Computed values

formula, space group, case, method, remark, result
gas-phase ion-pair formation e⁻ + Y(vinyl)3 → Y(vinyl)2⁺ + C2H3⁻ + e⁻, -, -, r²SCAN-D4//ωB97X-D3(BJ), not checked against measurements, thermochemical threshold energy at 0 K 8.10 eV
the reaction HCOOH* → HCO* + OH* on Ir(111) precovered with 1.9 (EtCp) per nm², -, 1.61 nm² cell, r²SCAN+rVV10//rev-vdW-DF2, the same calculation in rev-vdW-DF2 missed its lab check on clean surfaces' barriers; any barrier to entering the layer is left out, energy of the transition state relative to the gas-phase reactant -0.59 eV
Si vacancy with N in place of C beside it near the interface of nitrided SiO2 on the polar faces of 4H-SiC, -, "d = 3.2 Å into 4H-SiC, interface 1, 4H-SiC (0001) (Si face)/nitrided SiO2", HISS, one site in one model; shallow levels aren't counted; the defect moves or rebonds away from this site; includes a wider rearrangement of the stack; its rebonding leaves an atom further out short of a bond; a broken-symmetry spin state, stable charge with the Fermi level at the VBM of 4H-SiC 3 e; stable charge with the Fermi level at the CBM of 4H-SiC -3 e
ordered Hf0.5Zr0.5O2, "Pc, monoclinic", "Al-Ta pair (Al_{Hf}–Ta_{Hf}), polar orthorhombic phase, Hf and Zr in alternate (001) planes, charge -1, spin 1/2, about C1 symmetry, nucleus: Hf with 7 O at 2.04 to 2.26 Å, 3.78 Å from the atom with the most spin", HSE06, hardly checked against measurements for such a metal; the isotropic part lacks core polarization, principal ¹⁷⁷Hf hyperfine value (smallest in size) 1.89 MHz; principal ¹⁷⁷Hf hyperfine value (middle in size) 2.07 MHz; principal ¹⁷⁷Hf hyperfine value (largest in size) 3.13 MHz